Computed values

Within HSE, Cd4SeTe3 [Cc, monoclinic] is found to have a calculated electronic band gap of 1.43 eV.
Within CHGNet 0.3.0+D3(BJ) (machine-learned potential), Sc2AlN3 [P-3m1] (+1.6% uniaxial strain along [0001], other dimensions held) (remark: without LO-TO splitting) is found to have an ω_max(Γ) of 652 cm^-1.
BiNbO4 [Cmmm] was studied in PET-MAD-S 1.6 (machine-learned potential), where its frequency of the lowest Γ-point optical mode (negative values denote imaginary frequencies) equals -190.8 cm^-1.
Within PET-OMat-S (machine-learned potential), Li2Cr3SO8 [R-3m, rhombohedral] (remark: without LO-TO splitting) is found to have an ω_max(Γ) of 636 cm^-1.
Within WC, YScInN3 [Cmcm, orthorhombic] (remark: doubtful: it includes the strain energy of another functional's geometry) is found to have an E − E(I4mm ordering) of 8.311 meV/atom.
HfTi2V2N5 [R3m, rhombohedral] (+0.8% biaxial strain in the (0001) plane) was studied in GFN1-xTB (tight binding), where its strain energy per atom equals 1.822 meV/atom and its half-trace of the in-plane stress tensor (compression negative) equals 3.768 GPa.
Within LDA, KLi2BN2 [I4/mmm, tetragonal] is found to have an elastic constant C33 of 109.2 GPa and an elastic constant C44 of 19.35 GPa.
PbSiCSn [R3m, rhombohedral] was studied in PBE+rVV10L (remark: doubtful: it includes the strain energy of another functional's geometry), where its formation energy per atom equals 0.19 eV/atom.
RuFe [Cmmm, orthorhombic] was studied in LDA, where its density of states N(E) averaged over approximately EF ± 0.2 eV equals 1.363 states/eV per atom, its mean magnitude of the group velocity on the Fermi surface equals 3.736 10⁵ m/s, its spin polarization near EF equals -11.39 % and its largest single-site spin moment (m_max) equals 2.259 μ_B.
Within r²SCAN, MoAl5 [P6_322, hexagonal] is found to have a formation energy per atom of -0.27 eV/atom.
Within r²SCAN, Zn3SSe2 [Cmc2_1, orthorhombic] is found to have a calculated electronic band gap of 2.20 eV.
Within MACE-MPA-0 (machine-learned potential), Ge2CSe6 [C222, orthorhombic] (remark: doubtful: it relaxed to a cell whose proportions differ from the given one's by over 8%) is found to have a frequency of the lowest Γ-point optical mode (negative values denote imaginary frequencies) of -34.73 cm^-1.
Sr2ZnBi2 [Ibam, orthorhombic] was studied in PET-OMat-S (machine-learned potential), where its cell volume per atom equals 34.5 Å³/atom.
Within LDA, HGaO2 [P2_13, cubic] is found to have a calculated electronic band gap of 2.24 eV. Experimentally, HGaO2 (α, Pnma) has an optical gap of 5.27 eV (direct allowed transition, sol-gel dip-coated film on quartz, UV-VIS absorption).
Within GGA-PBE, CoAl [R-3m, rhombohedral] (+1% biaxial strain in the (0001) plane, other dimensions held) (remark: doubtful) is found to have a density of states N(E) averaged over approximately EF ± 0.2 eV of 0.856 states/eV per atom.
Within LDA, CrMnSe2 [P4/mmm, tetragonal] is found to have a cell volume per atom of 16.8 Å³/atom.
Within PET-MAD-S 1.6 (machine-learned potential), SnGeS2 [P4/mmm, tetragonal] is found to have a cell volume per atom of 22.4 Å³/atom.
In3GaTe4 [I422, tetragonal] was studied in vdW-DF, where its calculated Eg^dir equals 0.681 eV.
Sn3Ge5 [P3m1, trigonal] (+2% uniaxial strain along [1-100]) was studied in GGA-PBE, where its calculated electronic band gap equals 0.00 eV.
Within HSE06@PBE, a free-standing 2D crystal of WMoTe4 is found to have a calculated Eg^dir of 1.717 eV.
Ca3TiO5 [I4/mcm, tetragonal] was studied in MACE-MPA-0 (machine-learned potential), where its Voigt–Reuss–Hill shear modulus equals 38.60 GPa, its isotropic Young's modulus in the Voigt–Reuss–Hill (VRH) scheme equals 101.0 GPa, its elastic constant C11 equals 145.3 GPa, its elastic constant C12 equals 43.64 GPa, its elastic constant C13 equals 63.22 GPa and its elastic constant C33 equals 167.6 GPa.
Within rigid-ion Morse (force field), TiZr2O6 [C222, orthorhombic] is found to have a cell volume per atom of 24.7 Å³/atom.
CoRhAl [P3m1] was studied in RPBE, where its density of states N(E) averaged over approximately EF ± 0.2 eV equals 0.892 states/eV per atom, its mean magnitude of the group velocity on the Fermi surface equals 2.960 10⁵ m/s, its spin polarization near EF equals -39.43 % and its largest single-site spin moment (m_max) equals 1.051 μ_B.
α-WC was studied in GGA-PBE, where its frequency of the lowest Γ-point optical mode (negative values denote imaginary frequencies) equals 573.8 cm^-1.
Within GGA-PBE, ScBa2NbO6 [P4/mmm] (+3% biaxial strain in the (001) plane) is found to have a hole conductivity effective mass (directional harmonic mean) of 1.689 mₑ, a strain energy per atom of 23.08 meV/atom and a half-trace of the in-plane stress tensor (compression negative) of 8.121 GPa.
CuIn5Se8 [P-42m, tetragonal] was studied in LDA, where its formation energy per atom equals -0.48 eV/atom.
TiIrSi2 [P2_1/m, monoclinic] (-1% biaxial strain in the (001) plane) was studied in GGA-PBEsol, where its density of states N(E) averaged over approximately EF ± 0.2 eV equals 0.570 states/eV per atom, its strain energy per atom equals 2.369 meV/atom and its half-trace of the in-plane stress tensor (compression negative) equals -2.417 GPa.
TiSi3O8 [P3m1] was studied in GLLB-SC, where its hole conductivity effective mass (directional harmonic mean) equals 1.763 mₑ.
Within SevenNet-l3i5 (machine-learned potential), W2TaN3 [P-6m2, hexagonal] is found to have a Voigt–Reuss–Hill shear modulus of 118.7 GPa, an isotropic Young's modulus in the Voigt–Reuss–Hill (VRH) scheme of 320.9 GPa, an elastic constant C11 of 478.2 GPa, an elastic constant C12 of 282.4 GPa, an elastic constant C13 of 263.8 GPa and an elastic constant C33 of 703.7 GPa.
Co3Al5 [Pm] (+1% biaxial strain in the (001) plane) was studied in PET-OMat-S (machine-learned potential), where its strain energy per atom equals 2.245 meV/atom and its half-trace of the in-plane stress tensor (compression negative) equals 2.704 GPa.
Ge3C [P3m1, trigonal] (+1.2% biaxial strain in the (10-10) plane) was studied in GGA-PBEsol, where its cell volume per atom equals 17.2 Å³/atom.
Within GGA-PBEsol, CdGeAs2 [Aem2] is found to have a cell volume per atom of 25.2 Å³/atom.